DFT results

gallium zinc oxide (amorphous, 1 Ga per 5 Zn), Zn atom (bonded to 4 O; 3.51 Å from the defect) at interstitial H (charge +1; as a hydroxyl; nearest metals Zn at 2.4 Å, Zn at 2.4 Å, Zn at 2.5 Å, Zn at 2.6 Å and Zn at 2.8 Å) | HSE06 on r²SCAN geometries (remark: such values missed their lab check; a learned potential made the glass; includes a lasting rearrangement of the glass) | ⁶⁷Zn quadrupole coupling C_Q (eQV_zz/h): -23.5 MHz
gallium zinc oxide (amorphous, 1 Ga per 2 Zn), Zn atom (bonded to 4 O; 4.00 Å from the defect) at an O vacancy (charge 0; the missing O was bonded to 1 Ga and 2 Zn; nearest metals Zn at 1.3 Å, Ga at 1.6 Å, Zn at 1.7 Å, Zn at 3.4 Å and Ga at 3.5 Å) | HSE06 on r²SCAN geometries (remark: such values missed their lab check; a learned potential made the glass) | ⁶⁷Zn quadrupole coupling C_Q (eQV_zz/h): -23.7 MHz
indium zinc oxide (amorphous, 1 In per 3 Zn), Zn atom (bonded to 5 O at 1.94 to 2.44 Å), defect-free, quenched sample 7 | r2SCAN meta-GGA (remark: such values missed their lab check; a learned potential made the glass) | ⁶⁷Zn quadrupole coupling C_Q (eQV_zz/h): 23.6 MHz | quadrupole asymmetry parameter η: 0.66
indium zinc oxide (amorphous, 1 In per 5 Zn), Zn atom (bonded to 4 O and 1 H; to 4 O without the defect; 1.93 Å from the defect) at an O vacancy holding one H (charge -1; as H on metal; the missing O was bonded to 1 In and 3 Zn; nearest metals Zn at 1.6 Å, Zn at 1.9 Å, In at 2.1 Å, Zn at 2.5 Å and Zn at 3.1 Å) | LAK on r²SCAN geometries (remark: such values missed their lab check; a learned potential made the glass; it may ionize in a larger cell; metals trap two of the electrons, and in HSE06 such forms are almost never as stable as charge +1; the sign means little, as η is near 1) | ⁶⁷Zn quadrupole coupling C_Q (eQV_zz/h): -23.1 MHz